DFT results

crystal; symmetry; functional; volume [Å³/atom]
orthorhombic CuAuClI; Pmm2, orthorhombic; SevenNet-0+D3(BJ) (machine-learned potential); 23